DFT results

| Compound | Symmetry | Functional | Average volume per atom [Å³ per atom] |
|---|---|---|---|
| Mg3CaO4 | Pmmm | PET-OMAD-S (machine-learned potential) | 10.5 |